{"formula": "ordered KYSe1.5S0.5", "sg": "Cm", "xc": "PBEsol", "remark": "doubtful: it relaxed to a cell whose proportions differ from the given one's by over 8%", "CBM effective mass [m₀]": 0.62}
{"formula": "ordered RbAl0.25Ga0.75Si0.5Ge0.5", "sg": "Imm2", "xc": "r2SCAN", "remark": "doubtful", "CBM effective mass [m₀]": 0.26}
{"formula": "BiNbO4 (bismuth niobate)", "sg": "Cmc2_1", "xc": "optB86b-vdW", "CBM effective mass [m₀]": 0.91}
{"formula": "MgGa2GeN4", "sg": "I-42m", "xc": "r2SCAN", "CBM effective mass [m₀]": 0.21}
{"formula": "Sc3InO6", "sg": "P-3m1", "xc": "LDA", "CBM effective mass [m₀]": 0.52}
{"formula": "As2S2Se", "sg": "R-3m", "xc": "r2SCAN+rVV10+SOC", "CBM effective mass [m₀]": 0.21}
{"formula": "FrAu2CuSe2", "sg": "C2/m", "xc": "r2SCAN", "CBM effective mass [m₀]": 0.35}
{"formula": "SrSiN2", "sg": "I-42d", "xc": "r2SCAN", "CBM effective mass [m₀]": 1.07}
{"formula": "SbSeI (antimony selenoiodide)", "sg": "P6_3mc", "xc": "HSE06+D3(BJ)", "CBM effective mass [m₀]": 1.11}
{"formula": "CsIrSe2", "sg": "P-3m1", "xc": "r2SCAN+D3(BJ)-ATM", "CBM effective mass [m₀]": 0.43}
{"formula": "Pb3Zn2STe4", "sg": "Cm", "xc": "r2SCAN+SOC", "CBM effective mass [m₀]": 0.35}
{"formula": "Au2ZnSiSe2Te2", "sg": "C2", "xc": "AM05", "remark": "doubtful", "CBM effective mass [m₀]": 0.39}
{"formula": "KIn2TaSe4", "sg": "I-42m", "xc": "LDA", "CBM effective mass [m₀]": 0.87}
{"formula": "LiNbTe2", "sg": "P6_3/mmc", "xc": "MS-B86bl", "CBM effective mass [m₀]": 0.46}
{"formula": "LiAgSc2Te4", "sg": "I-4", "xc": "PBEsol", "CBM effective mass [m₀]": 1.22}
{"formula": "LiAgMoO4", "sg": "I-4", "xc": "BEEF-vdW", "CBM effective mass [m₀]": 1.00}
{"formula": "Li2TlRhO4", "sg": "P2/m", "xc": "r2SCAN+D3(BJ)-ATM", "CBM effective mass [m₀]": 0.69}
{"formula": "Ti2Ru3Sn", "sg": "P-3m1", "xc": "PBEsol", "remark": "doubtful: the gap is so narrow that the bands may be inverted", "CBM effective mass [m₀]": 0.77}
{"formula": "In4Al2PAs5", "sg": "P3m1", "xc": "TASK", "CBM effective mass [m₀]": 0.10}
{"formula": "CdPb3S2Se2", "sg": "Pmm2", "xc": "HSE06", "CBM effective mass [m₀]": 0.26}
{"formula": "AgGaP2Se4S2", "sg": "C2", "xc": "HSE06+D3(BJ)", "CBM effective mass [m₀]": 0.25}
{"formula": "In2GaBP3Sb", "sg": "Amm2", "xc": "TM", "remark": "doubtful: the cell isn't fully relaxed", "CBM effective mass [m₀]": 0.22}
{"formula": "Hg3AsClI2", "sg": "Pm", "xc": "SCAN+rVV10", "CBM effective mass [m₀]": 0.07}
{"formula": "ordered Cs0.5Rb0.5InBr3", "sg": "Cm", "xc": "PBEsol+D3", "CBM effective mass [m₀]": 1.18}